Computed values

1. ordered ZnS0.5Te0.5 (P-4m2, no. 115), under biaxial strain of -1% in the (001) plane: Stillinger-Weber (force field) volume per atom 24 Å3/atom